Computed values

crystal & space group & system & method & remark & relaxation volume (charge 0) [Å³] & slope of the formation energy with tensile biaxial strain in the (001) plane (charge 0, minimum over orientations) [meV/%] & slope of the formation energy with tensile biaxial strain in the (001) plane (charge 0, maximum over orientations) [meV/%] & slope of the formation energy with tensile strain under uniaxial stress along [110] (charge 0, minimum over orientations) [meV/%] & slope of the formation energy with tensile strain under uniaxial stress along [110] (charge 0, maximum over orientations) [meV/%] \\
\hline
zinc-blende SiGe & #216 & rhenium incorporated on the silicon sublattice (Re_Si), ordered alloy, lowest-energy configuration for each charge state & HSE06 & not checked against measurements & 3.4 & -30 & -9 & -14 & -4 \\